DFT results

When Ta2SiB [P6_3/mmc] is calculated with GGA-PBEsol, the bulk modulus is 217 GPa.

When CsRbK2Au2Sb2 [Pm] (-1% biaxial strain in the (001) plane) is calculated with GGA-PBEsol (remark: without LO-TO splitting), the highest zone-center phonon frequency is 181 cm⁻¹.

When MgLaScCd [F-43m] (-1% uniaxial deformation along [100]) is calculated with r²SCAN, the density of states within about 0.2 eV of the Fermi level is 1.117 states/eV per atom, the mean Fermi velocity is 2.613 10⁵ m/s, the energy relative to the unstrained cell is 0.466 meV/atom and the uniaxial stress, positive in tension is -0.582 GPa.

We ran GGA-PBEsol on ZrIrSb [F-43m] and found that its long-wavelength refractive index (mean over directions) is 3.986 and its birefringence (extraordinary less ordinary index) is 0.000.

We ran vdW-DF-cx on As5P3 [P3m1] (+2% uniaxial deformation along [11-20]) and found that its density of states within about 0.2 eV of the Fermi level is 0.165 states/eV per atom, its energy relative to the unstrained cell is 2.919 meV/atom and its uniaxial stress, positive in tension is 2.049 GPa.

When Ni4InSn7 [P-43m] is calculated with HSE, the shear modulus (Hill average) is 44.46 GPa, the Young's modulus (Hill average) is 114.9 GPa, the highest zone-centre vibration of the computed cell is 189.9 cm⁻¹, the Poisson's ratio (Hill average) is 0.293, the longitudinal speed of sound in a polycrystal is 4.293 km/s and the transverse speed of sound in a polycrystal is 2.325 km/s.

When IrPdMg2 [Fm-3m] is calculated with r2SCAN+rVV10, the volume is 14.9 Å³ per atom.

We ran HSE on BaCuAl2 [R-3m] (remark: doubtful: it includes the strain energy of another functional's geometry) and found that its formation energy is -0.22 eV per atom.

When LaInGaSn [Pmmm] is calculated with PET-OMAD-S (machine-learned potential), the bulk modulus is 62 GPa.

We ran GGA-PBEsol on Zn5S4Te [R3m] (under 3 GPa) and found that its volume is 20.0 Å³ per atom.

When P2Se [P21/m] is calculated with vdW-DF3-opt2, the calculated band gap is 0.17 eV.

We ran DFT-LDA on gamma-InSe [R3m] and found that its volume is 27.9 Å³ per atom.

When Y4GaN5 [Immm] is calculated with r²SCAN, the lowest optical phonon at the zone centre (negative if imaginary) is -237.8 cm⁻¹, the mean electronic relative permittivity is 8.815 and the long-wavelength refractive index (mean over directions) is 2.969.

We ran GGA-PBEsol on Na2TiSe3 [Imm2] and found that its volume is 29.8 Å³ per atom.

When P2O5 [Fdd2] is calculated with evGW0@r2SCAN, the calculated smallest direct gap is 9.615 eV.

When Cu2GaPSe4 [I-42m] is calculated with r2SCAN+rVV10, the formation energy is -0.17 eV per atom.

When VMn3Ga2C2 [P3m1] is calculated with PET-OMat-S (machine-learned potential) (remark: without LO-TO splitting), the highest zone-center phonon frequency is 683 cm⁻¹.

When Nb3Cr [Immm] is calculated with RPA@r2SCAN, the formation energy is 0.06 eV per atom.

We ran r²SCAN on Cr2Ir [Cmcm] and found that its lowest optical phonon at the zone centre (negative if imaginary) is 101.4 cm⁻¹.

When Y2GaCu3O6 [C2/m] is calculated with DD-r2SCANH, the calculated band gap is 3.77 eV.

When RbCdBiBr3Cl3 [P1] is calculated with PET-OMAD-S (machine-learned potential), the shear modulus (Hill average) is 3.79 GPa, the Young's modulus (Hill average) is 10.20 GPa, the Poisson's ratio (Hill average) is 0.347, the longitudinal speed of sound in a polycrystal is 2.020 km/s, the transverse speed of sound in a polycrystal is 0.978 km/s and the elastic Debye temperature is 99.97 K.

We ran GGA-PBEsol on YZnPO [R-3m] and found that its volume is 16.0 Å³ per atom.

Measurements on ZnGeN2 (Pna21) find a band gap of 3.3 eV (approximate value). We ran mBJ on ZnGeN2 [R-3m] and found that its calculated band gap is 2.27 eV.

When LaNi3Rh2 [Cmmm] is calculated with r²SCAN, the electron-phonon coupling constant λ is 0.396 and the electrons' mean free path at 300 K is 4.125 nm.